Computed values

When rhombohedral In$_2$GaAlO$_6$ (space group #146) is calculated with vdW-DF-cx, the hole effective mass m$_h$* harmonically averaged over directions is 1.730 m_0.